DFT results

According to r²SCAN, Ag$_2$CdIn$_2$ (C2/m) has an absorption of a small sphere in water (400 to 700 nm) of 8.6 μm²/μm³ and an absorption of a small sphere in water (700 to 1350 nm) of 3.5 μm²/μm³.